AgCuSnTe3 (space group P2_1/m); BEEF-vdW; average DOS within approximately ±0.4 eV of the Fermi level 0.499 states/eV per atom
LaCrP2O8 (space group P-3), neutral O vacancy (3-fold site), 36-atom cell; GGA-PBEsol; net spin magnetic moment per cell 9 Bohr magnetons; max. atomic spin moment ms 2.475 Bohr magnetons
Ag2CdSiSe2Te2 (space group C2), Zn substituting for Ag, 12.5% Zn; HSE; computed maximum gap around the Fermi energy 1.031 eV; computed electronic gap between occupied and empty levels 0.000 eV
(001)-oriented Ti8Al surface (space group I4/mmm), 3.9 Å film; HSE; workfunction 3.58 eV